Calculated properties

According to HISS, a missing oxygen atom near the interface of o-Hf0.5Zr0.5O2(100) on a-SiO2 (0.3 Å into the orthorhombic Hf0.5Zr0.5O2 from interface 1, total charge +2, reaction: H in the O vacancy + H on a nearby anion → the vacancy + H2) (remark: one path at one site in one model; an end point may not be fully relaxed; the path dips below its end; not checked against measurements) has a ΔE_rxn of -0.34 eV.